At the r²SCAN level, BiCd2InO6 (R3) shows an average electron effective mass of 0.18 mₑ. At the r²SCAN shifted to the HSE06 gap level, Ba3InRhO6 (R-3c) shows a direct-transition absorption onset at α = 1 × 10⁴ cm⁻¹ of 3.89 eV, a calculated absorption threshold measured from the band-gap energy of 0.47 eV, a direct-transition absorption onset at α = 10 × 10⁴ cm⁻¹ of 4.78 eV, a direct contribution to the absorption coefficient at 589 nm of 0.00 per μm and an ideal PCE at 0.5 μm absorber thickness (direct transitions only) of 0.1 %. According to r²SCAN, Ti2Mn2Rh2GeSi (P-4m2) has a 3d-projected electron count per Ti site in the occupied bands of 2.9, a centroid of the occupied Ti 3d PDOS (E_VBM = 0) of -2.76 eV, a 3d-projected electron count per Mn site in the occupied bands of 6.1, a centroid of the occupied Mn 3d PDOS (E_VBM = 0) of -1.45 eV, a 4d-projected electron count per Rh site in the occupied bands of 8.3 and a centroid of the occupied Rh 4d PDOS (E_VBM = 0) of -3.99 eV. At the r²SCAN+U level, K2TlPuF6 (P2_1/c) shows an avg. Bader vol. (K) of 20.3 Å3, an avg. Bader vol. (Tl) of 31.7 Å3, an avg. Bader vol. (Pu) of 19.4 Å3 and an avg. Bader vol. (F) of 18.2 Å3. At the r²SCAN level, Mo2Cr4Ge3C3 (C2/c) shows a free-carrier plasma frequency of 2.26 eV, an rms Fermi velocity ⟨v_F²⟩^(1/2) of 2.07 ×10⁵ m/s, a λ × ρ0 of 21.5 ×10⁻¹⁶ Ω m², a minimum plasma frequency of 1.98 eV, a largest principal plasma frequency of 2.49 eV and a figure of merit ρλ along the optimal transport axis of 17.8 ×10⁻¹⁶ Ω m². At the r²SCAN level, CuZn2 (Cmcm) shows an average partial charge on copper by Bader partitioning of -0.15 e and an average partial charge on zinc by Bader partitioning of 0.07 e. At the HSE level, NaNbF5 (C2/c) shows a calculated min. direct gap of 2.17 eV. According to r²SCAN+rVV10, MnMo6Te6 (C2/m) has an average volume per atom of 24.9 Å3/atom. According to r²SCAN+rVV10, Cs2Te2 (P-62m) has a formation energy of -1.06 eV/atom. According to r²SCAN, MnPt9Zn2 (P4/mmm) has a calculated Eg of 0.00 eV. At the r²SCAN level, Y4InGaO (Cmcm) shows an interband contribution to ε2 at 3 eV of 7.9 and an interband contribution to ε2 at 5 eV of 6.4. According to r²SCAN, ThScZn2Ga2 (P-3m1) has an interband contribution to ε2 at 0.5 eV of 24, an interband contribution to ε2 at 0.75 eV of 39, an interband contribution to ε2 at 1 eV of 35, an interband contribution to ε2 at 1.25 eV of 32, an interband contribution to ε2 at 1.5 eV of 24 and an interband contribution to ε2 at 2 eV of 23.